Calculated properties

With DFT (r2SCAN), we obtain for Li on Be's site next to a vacancy of O in wurtzite BeO (space group P63mc) (in its lowest form at each charge) (remark: not checked against measurements) a relaxation volume (charge state +1, electron reservoir at the VBM) of 7.1 Å^3, a relaxation volume at charge +1, Fermi level at the bottom of the conduction band of 15.0 Å^3, a sensitivity of the defect formation energy to biaxial tensile strain in the (001) plane, charge state +1, electron chemical potential at the VBM of -128 meV/%, a strain sensitivity of the defect formation energy under [100] uniaxial tensile stress, signed minimum over orientations (q = +1, Fermi level at VBM) of -70 meV/% and a formation energy change per unit tensile strain under [100] uniaxial stress, highest value over orientations, q = +1, E$_F$ at the valence band maximum of -38 meV/%.
Calculations on Al(CH$_3$)$_2$Cl on Al/Sc-terminated Al$_3$Sc(111) in the presence of preadsorbed chlorine (8.6 × 10¹⁴ atoms/cm²) (1.16 nm² cell) with rev-vdW-DF2 (remark: an adsorbed state may be short-lived) yield an Al-C bond length of the adsorbed species of 1.95 angstrom and an Al-Cl bond length of the adsorbed species of 2.13 angstrom.